Calculated properties

AlBN2 [#156]; DFT-r2SCAN; a 2.857 Å; length of lattice vector c 4.648 Å
Ta2MoPd [#123], substitutional Sc impurity at the Ta site, 1 out of 16; DFT-r2SCAN; a 3.259 Å; length of lattice vector c 6.277 Å; mean distance between the dopant and its 14 nearest neighbours 3.004 Å; ΔV/V (per-atom volumes) 0.455 %
MnFeSi [#189]; DFT-PBEsol; a 6.297 Å; length of lattice vector c 3.003 Å; density 6.710 g/cc; mean nearest-neighbor separation 2.334 Å; shortest interatomic distance 2.245 Å
MgCdZn4O6 [#6], substitutional Li impurity at the Mg site, 1 out of 4; DFT-r2SCAN; a 5.661 Å; b 3.255 Å; length of lattice vector c 8.057 Å; mean distance between the dopant and its 4 nearest neighbours 2.011 Å; ΔV/V (per-atom volumes) -0.722 %
SrLa5In6 [#71]; DFT-r2SCAN; a 5.603 Å; b 7.943 Å; length of lattice vector c 16.89 Å; density 6.497 g/cc; mean nearest-neighbor separation 3.406 Å; shortest interatomic distance 3.391 Å
LaScGa2 [#123], substitutional Sr impurity at the La site, 1 out of 8; DFT-r2SCAN; a 3.562 Å; length of lattice vector c 7.108 Å; mean distance between the dopant and its 14 nearest neighbours 3.394 Å; ΔV/V (per-atom volumes) 0.403 %
MgMnP [#129]; DFT-r2SCAN; a 3.711 Å; length of lattice vector c 6.321 Å
SnPtSe4 [#164], substitutional Sb impurity at the Sn site, 1 out of 4; r²SCAN+rVV10; a 3.779 Å; length of lattice vector c 11.63 Å; mean distance between the dopant and its 6 nearest neighbours 2.756 Å; ΔV/V (per-atom volumes) 0.296 %
Li2CaBr4 [#12]; DFT-PBEsol; a 13.71 Å; b 4.269 Å; length of lattice vector c 6.919 Å; density 3.192 g/cc; mean nearest-neighbor separation 2.571 Å; β angle of the conventional unit cell 106.3 °
WAs2 [#12], substitutional Br impurity at the As site (6-fold site), 8.33% Br doping; DFT-r2SCAN; a 9.318 Å; b 3.410 Å; length of lattice vector c 7.715 Å; mean distance between the dopant and its 6 nearest neighbours 2.845 Å; ΔV/V (per-atom volumes) 3.762 %
MgLaSn [#194], substitutional In impurity at the Mg site, 1 out of 12; DFT-r2SCAN; a 4.981 Å; length of lattice vector c 7.794 Å; mean distance between the dopant and its 3 nearest neighbours 2.952 Å; ΔV/V (per-atom volumes) 0.146 %
Ni5InSe [#123], substitutional I impurity at the Se site, 1 out of 4; DFT-r2SCAN; a 3.727 Å; length of lattice vector c 6.714 Å; mean distance between the dopant and its 8 nearest neighbours 2.482 Å; ΔV/V (per-atom volumes) 2.626 %
Ca2Br3Cl [Pm]; DFT-r2SCAN; a 6.512 Å; b 4.297 Å; length of lattice vector c 6.829 Å
IrPt2Zn [#65]; DFT-r2SCAN; a 5.559 Å; b 7.633 Å; length of lattice vector c 2.744 Å
GeSb2Te4 [#160], substitutional Ti impurity at the Ge site, 1 out of 7; r²SCAN+rVV10; a 4.225 Å; length of lattice vector c 42.68 Å; mean distance between the dopant and its 3 nearest neighbours 2.837 Å; ΔV/V (per-atom volumes) -0.517 %
SrCaPtAu [#216]; DFT-r2SCAN; a 7.288 Å; density 8.918 g/cc; mean nearest-neighbor separation 3.156 Å; shortest interatomic distance 3.156 Å